Simulation summary

According to an independent-particle absorption spectrum (r2SCAN, shifted to G0W0's gap), NaRhO2 (Fd-3m) (gap: G0W0, wavelength: 589, thickness: 500) has an Abbe's number of 11.6.

According to DFT (r2SCAN), ThFeP<sub>2</sub> (P4/nmm, no. 129) has a ΔH<sub>f</sub> of -0.97 eV per atom.

According to DFT (r2SCAN), Ba<sub>2</sub>CrMoO<sub>6</sub> (P6<sub>3</sub>mc, no. 186) has a density of 6.40 g/cm3, an E<sub>hull</sub> (compound itself excluded from the hull) of 29 meV per atom and an atomisation energy per atom of 5.74 eV per atom.

According to DFT (r2SCAN), Nb<sub>3</sub>F<sub>14</sub> (C2/m, no. 12) has a ΔH<sub>f</sub> of -3.31 eV per atom.

According to DFT (r2SCAN), SrSi<sub>2</sub> (P6/mmm, no. 191) has a density of 3.50 g/cm3, an atomisation energy per atom of 4.07 eV per atom and a total density of states (TDOS) at E<sub>F</sub> of 0.58 per eV per atom. As measured, SrSi2 (phase not stated) has a density of 3.35 g/cm³ (cubic).

At the DFT (r2SCAN) level, CoMn2NbO6 (R3) shows a site magnetic moment (max.) of 3.89 μB, a saturation magnetization of 0.65 T and an energy advantage of parallel spin alignment over the best alternative arrangement of -95 meV per magnetic atom.

At the DFT (r2SCAN) level, Li<sub>3</sub>BeH<sub>5</sub> (P-43m, no. 215) shows a volume of 8.2 Å^3/atom.

According to r2SCAN+U, SrMoO<sub>3</sub> (P2<sub>1</sub>/m, no. 11) has a ΔH<sub>f</sub> of -2.64 eV per atom. Measurements on SrMoO3 (Pm-3m) find a formation enthalpy of -306 kcal/mol, or -2.65 eV/atom (298 K).

At the DFT (r2SCAN) level, WTeO<sub>6</sub> (P2<sub>1</sub>/c, no. 14) shows a ΔH<sub>f</sub> of -1.60 eV per atom.

According to r2SCAN+U, hexagonal TlMnPO4 (#173) has a volume of 16.4 Å^3/atom.

According to DFT (PBE), Co2As (P-62m) has a density of 8.80 g/cm3, an E<sub>hull</sub> (compound itself excluded from the hull) of 85 meV per atom, an atomisation energy per atom of 4.44 eV per atom and a total density of states (TDOS) at E<sub>F</sub> of 1.33 per eV per atom. In the lab, Co2As (phase not stated) shows a density of 8.28 g/cm³.

According to DFT (r2SCAN), HfNi<sub>4</sub>B (P6/mmm, no. 191) has a K<sub>0</sub> of 220 GPa.